{"formula": "Ti4MnRh3", "sg": "P4/mmm", "xc": "DFT (r2SCAN)", "a-axis length [angstrom]": 2.985, "lattice parameter c [angstrom]": 12.79}